First-principles data

Within transition-state theory on HSE06-D3(BJ)//r2SCAN+rVV10, tetrakis(dimethylamido)hafnium adsorbed on a full inhibitor layer of HCOOH (bound by HCOOH + OH* → CHO2* + H2O; 4.1 per nm²), less one molecule per cell, on non-crystalline SiO2 with 4.1 surface OH groups per square nanometer (lateral cell area: 1.45 nm²) (remark: not checked against measurements; one patch of a glass that a learned potential made; the slab has a lower form; with estimated vibrations) is found to have a log10 of the first-order rate constant for molecular desorption in s⁻¹ at 150 °C of 11.9.